Computed values

At the GGA-PBEsol level, Ca2InSn (space group P4/mmm) (remark: doubtful) shows an average Fermi velocity of 6.634 10⁵ m/s. At the r²SCAN level, RhCuTe₄ (space group P2/m) (under an applied pressure of 2 GPa) shows a longest Te bond length in the first coordination shell of 2.992 Å and a relative change in volume ΔV/V0 of -5.303 %. At the r2SCAN+rVV10 level, CdMg₃ZnS₂Te₃ (space group Cm) shows a CBM effective mass of 0.20 m₀. According to r²SCAN, Ba₃Lu₂O₇ (space group I4/mmm) (+2% biaxial (110) strain at constant perpendicular cell length) (remark: without LO-TO splitting) has a highest optical phonon frequency at Γ of 506 cm^-1. According to MACE-MPA-0 (machine-learned potential), LaIrGe₂Si (space group I4mm) has a lowest zone-center optical phonon frequency (negative if imaginary) of 87.98 cm^-1. According to N12, Ga₂AlAs₃ (space group I-4m2) (biaxially strained by +1% in the (001) plane) has an average volume per atom of 22.7 Å³/atom. According to LDA, Y2AsN (space group P4/mmm) (at 5 GPa) has a lowest zone-center optical phonon frequency (negative if imaginary) of -147.2 cm^-1. According to GGA-PBEsol, Ca₄MgTe₅ (space group Immm) (+2% biaxial (001) strain at constant perpendicular cell length) (remark: without LO-TO splitting) has a highest optical phonon frequency at Γ of 207 cm^-1.